Calculated properties

compound & case & theory & remark & total spin population on the Ga atoms [electrons] & total spin population on the Mn atoms [electrons] & total spin population on the N atoms [electrons] \\
\hline
hexagonal GaN & native nitrogen interstitial adjacent to a substitutional manganese impurity at the gallium site (N$_\text{i}$–Mn$_\text{Ga}$), charge state 0, total spin 5/2, approximate point group C1 & r2SCAN on HSE06 geometries & a state with opposed spins is lower; not HSE06's ground state & 0.16 & 3.76 & 1.08 \\